Simulation summary

compound & symmetry & system & functional & result & lab value \\
\hline
Ag$_{2}$AlBS$_{4}$ & P222$_{1}$, #17 & - & HSE06 hybrid DFT & theoretical band gap 3.11 eV & - \\
thorium tritelluride (ThTe$_{3}$) & Cmcm, #63 & - & r2SCAN+rVV10 & density 8.00 g/cm³; cohesive energy 4.56 eV/atom; states at Fermi level 0.295 per eV per atom & ThTe3 (monoclinic, P21/m): density = 7.4 g/cm³ (pycnometric) \\
Y$_{2}$O$_{2}$(O$_{2}$) & C2/m, #12 & gap: HSE06, wavelength: 589, thickness: 500 & an independent-particle absorption spectrum (r2SCAN+rVV10, shifted to HSE06's gap) & theoretical height of the onset of absorption above the band gap 0.25 eV; refractive index at 589 nm 1.94; birefringence at 589 nm 0.152 & - \\
Bi$_{2}$ZrO$_{4}$Cl$_{2}$ & P4/mmm, #123 & - & r2SCAN meta-GGA & electronic permittivity 4.73 & - \\